DFT results

decomposition of surface-bound HCOOH to surface-bound HCOO and H on Ru(0001) with 2.9 coadsorbed CH2CHCH2 per nm², slab cell with a surface area of 1.02 nm² by rev-vdW-DF2 → O-H distance in the transition state (breaking bond) 1.32 Å, magnitude of the transition state's imaginary frequency (rigid slab) 1039 cm-1, net Bader charge on the adsorbate in the transition state -0.42 e